Compound & Space group & Method & Result & observed \\
\hline
Sr3PbN & Pm-3m, #221 & GGA-PBE & volume 29.6 Å³/atom & - \\
MgSn(BO3)2 & R-3 & GGA-PBE & net magnetic moment μ 0.00 μB per atom & - \\
Ac$_2$Pt$_3$Si & P6/mmm & r²SCAN & E$_f$ -1.18 eV atom⁻¹ & - \\
Mo$_2$CoBe$_3$ & P6$_3$/mmc & r²SCAN & volume 10.7 Å³/atom & - \\
Cs3(SeO4)F & P-43m & HSE & calculated bandgap 6.03 eV & - \\
ErRhZn & Pnma & GGA-PBE & volume 18.6 Å³/atom & - \\
WAs2Te2 & P3m1 & HSE & calculated E$_g$^dir 1.37 eV & - \\
LaCrS$_3$ & Pnma & GGA-PBE & density ρ 4.69 g cm⁻³; energy above the convex hull of competing phases 27 meV/atom; E$_{coh}$ 4.96 eV atom⁻¹ & LaCrS3 (monoclinic, P21/c): density = 4.22 g/cm³ (single crystal, X-ray density) \\